DFT results

Calculations on Al5Ni3La2 (space group Ibam) with DFT-r2SCAN yield a 3p orbital population per Al atom (occupied states) of 2.2 and an Al 3p-band center vs. EF (occupied states) of -2.85 eV.
With DFT-r2SCAN, we obtain for AlCu2BaS4 (space group I222) a 5p orbital population per Ba atom (occupied states) of 6.0, a Ba 5p-band center vs. EF (occupied states) of -11.91 eV, a 3d orbital population per Cu atom (occupied states) of 9.6, a Cu 3d-band center vs. EF (occupied states) of -2.06 eV, a 3p orbital population per Al atom (occupied states) of 1.7 and a 3p orbital population per S atom (occupied states) of 5.0.
Calculations on Sn4Au3AgLa2 (space group P-4m2) with DFT-r2SCAN yield a 5d orbital population per La atom (occupied states) of 2.1, a La 5d-band center vs. EF (occupied states) of -2.32 eV, a 4f orbital population per La atom (occupied states) of 0.2, a La 4f-band center vs. EF (occupied states) of -1.51 eV, a 4d orbital population per Ag atom (occupied states) of 9.8 and an Ag 4d-band center vs. EF (occupied states) of -5.22 eV.
Calculations on Gd2Fe2I (space group P63/mmc) with DFT-r2SCAN yield a 5p orbital population per I atom (occupied states) of 5.3 and an I 5p-band center vs. EF (occupied states) of -4.94 eV.
Calculations on GaSiTe3 (space group P-31m) with r2SCAN+rVV10 yield a 4s orbital population per Ga atom (occupied states) of 1.2, a DOS-weighted average of E − E_VBM over occupied Ga 4s states of -6.36 eV, a 4p orbital population per Ga atom (occupied states) of 1.9, a 3p orbital population per Si atom (occupied states) of 2.6, a 5s orbital population per Te atom (occupied states) of 1.8 and a DOS-weighted average of E − E_VBM over occupied Te 5s states of -10.78 eV.
With r2SCAN+rVV10, we obtain for Au3La4Sb8 (space group P-4m2) a 5s orbital population per Sb atom (occupied states) of 1.6, a Sb 5s-band center vs. EF (occupied states) of -9.14 eV, a 5p orbital population per Sb atom (occupied states) of 3.5 and a Sb 5p-band center vs. EF (occupied states) of -2.50 eV.
With r2SCAN+rVV10, we obtain for BaAgScTe3 (space group Cmcm) a 5s orbital population per Te atom (occupied states) of 1.8, a DOS-weighted average of E − E_VBM over occupied Te 5s states of -11.08 eV, a 5p orbital population per Te atom (occupied states) of 4.9 and a DOS-weighted average of E − E_VBM over occupied Te 5p states of -2.57 eV.
With DFT-r2SCAN, we obtain for half-Heusler PbAuEr a 5d orbital population per Er atom (occupied states) of 2.1, an Er 5d-band center vs. EF (occupied states) of -2.99 eV, a 5d orbital population per Au atom (occupied states) of 9.5, an Au 5d-band center vs. EF (occupied states) of -5.66 eV, a 6s orbital population per Pb atom (occupied states) of 1.6 and a Pb 6s-band center vs. EF (occupied states) of -9.26 eV.
Calculations on AlNbTi2C (space group P4/mmm) with DFT-r2SCAN yield a 2p orbital population per C atom (occupied states) of 3.3 and a C 2p-band center vs. EF (occupied states) of -4.08 eV.
Calculations on Mg2Pt5GaB2 (space group P4/mbm) with DFT-r2SCAN yield a 5d orbital population per Pt atom (occupied states) of 9.0, a Pt 5d-band center vs. EF (occupied states) of -4.51 eV, a 4s orbital population per Ga atom (occupied states) of 1.2, a Ga 4s-band center vs. EF (occupied states) of -8.16 eV, a 4p orbital population per Ga atom (occupied states) of 2.6 and a Ga 4p-band center vs. EF (occupied states) of -4.55 eV.
With DFT-r2SCAN, we obtain for Pa2HgF9 (space group P6/mmm) a 2p orbital population per F atom (occupied states) of 5.4 and a DOS-weighted average of E − E_VBM over occupied F 2p states of -5.76 eV.
Calculations on GaZn2Rh4Fe (space group P4/mmm) with DFT-r2SCAN yield a 3d orbital population per Fe atom (occupied states) of 6.4, a Fe 3d-band center vs. EF (occupied states) of -3.72 eV, a 4d orbital population per Rh atom (occupied states) of 8.6, a Rh 4d-band center vs. EF (occupied states) of -2.39 eV, a 3d orbital population per Zn atom (occupied states) of 10 and a Zn 3d-band center vs. EF (occupied states) of -6.98 eV.
Calculations on Tl2RaBr8 (space group C2/m) with r2SCAN+rVV10 yield a 6s orbital population per Tl atom (occupied states) of 1.2, a DOS-weighted average of E − E_VBM over occupied Tl 6s states of -5.79 eV, a 6p orbital population per Tl atom (occupied states) of 1.4, a 4p orbital population per Br atom (occupied states) of 5.4 and a DOS-weighted average of E − E_VBM over occupied Br 4p states of -1.21 eV.
Calculations on NbNiAu (space group C2/m) with DFT-r2SCAN yield a 4d orbital population per Nb atom (occupied states) of 4.4, a Nb 4d-band center vs. EF (occupied states) of -2.68 eV, a 3d orbital population per Ni atom (occupied states) of 8.8, a Ni 3d-band center vs. EF (occupied states) of -2.11 eV, a 5d orbital population per Au atom (occupied states) of 9.6 and an Au 5d-band center vs. EF (occupied states) of -5.46 eV.
With DFT-r2SCAN, we obtain for lanthanum aluminum germanide (space group P63/mmc) a 5d orbital population per La atom (occupied states) of 2.3, a La 5d-band center vs. EF (occupied states) of -2.17 eV, a 4f orbital population per La atom (occupied states) of 0.1, a La 4f-band center vs. EF (occupied states) of -1.94 eV, a 3p orbital population per Al atom (occupied states) of 2.0 and an Al 3p-band center vs. EF (occupied states) of -3.58 eV.
Calculations on IrLa2Si (space group Amm2) with DFT-r2SCAN yield a 3p orbital population per Si atom (occupied states) of 2.9 and a Si 3p-band center vs. EF (occupied states) of -2.48 eV.
With DFT-r2SCAN, we obtain for V6GaAl (space group Pm-3) a 3p orbital population per Al atom (occupied states) of 2.6 and an Al 3p-band center vs. EF (occupied states) of -2.67 eV.
Calculations on PtRu3V2 (space group I41/amd) with DFT-r2SCAN yield a 3d orbital population per V atom (occupied states) of 3.8, a V 3d-band center vs. EF (occupied states) of -2.06 eV, a 4d orbital population per Ru atom (occupied states) of 7.3, a Ru 4d-band center vs. EF (occupied states) of -2.82 eV, a 5d orbital population per Pt atom (occupied states) of 8.8 and a Pt 5d-band center vs. EF (occupied states) of -4.50 eV.
Calculations on YFe9Al2 (space group P4/mbm) with DFT-r2SCAN yield a 4d orbital population per Y atom (occupied states) of 2.3, an Y 4d-band center vs. EF (occupied states) of -2.34 eV, a 3d orbital population per Fe atom (occupied states) of 6.7, a Fe 3d-band center vs. EF (occupied states) of -2.67 eV, a 3p orbital population per Al atom (occupied states) of 2.7 and an Al 3p-band center vs. EF (occupied states) of -3.32 eV.
With r2SCAN+rVV10, we obtain for Bi3Ca7O2 (space group Cmmm) a 6s orbital population per Bi atom (occupied states) of 1.8, a Bi 6s-band center vs. EF (occupied states) of -11.78 eV, a 6p orbital population per Bi atom (occupied states) of 4.8, a Bi 6p-band center vs. EF (occupied states) of -3.31 eV, a 2p orbital population per O atom (occupied states) of 5.4 and an O 2p-band center vs. EF (occupied states) of -5.83 eV.
With r2SCAN+rVV10, we obtain for RbTiIBr4 (space group C2/m) a 4p orbital population per Br atom (occupied states) of 5.4 and a DOS-weighted average of E − E_VBM over occupied Br 4p states of -2.08 eV.
With DFT-r2SCAN, we obtain for InAcIO6 (space group P312) a 5s orbital population per In atom (occupied states) of 0.5, an In 5s-band center vs. EF (occupied states) of -6.66 eV, a 5p orbital population per In atom (occupied states) of 0.7, an In 5p-band center vs. EF (occupied states) of -4.90 eV, a 6d orbital population per Ac atom (occupied states) of 0.9 and an Ac 6d-band center vs. EF (occupied states) of -4.40 eV.
With DFT-r2SCAN, we obtain for AlPrGe (space group I41md) a 5d orbital population per Pr atom (occupied states) of 2.3, a Pr 5d-band center vs. EF (occupied states) of -2.25 eV, a 3p orbital population per Al atom (occupied states) of 2.0, an Al 3p-band center vs. EF (occupied states) of -3.64 eV, a 4s orbital population per Ge atom (occupied states) of 1.2 and a Ge 4s-band center vs. EF (occupied states) of -9.73 eV.
Calculations on SnRhTh (space group P-62m) with DFT-r2SCAN yield a 6d orbital population per Th atom (occupied states) of 2.7, a Th 6d-band center vs. EF (occupied states) of -2.88 eV, a 5f orbital population per Th atom (occupied states) of 0.6, a Th 5f-band center vs. EF (occupied states) of -2.07 eV, a 4d orbital population per Rh atom (occupied states) of 8.3 and a Rh 4d-band center vs. EF (occupied states) of -2.92 eV.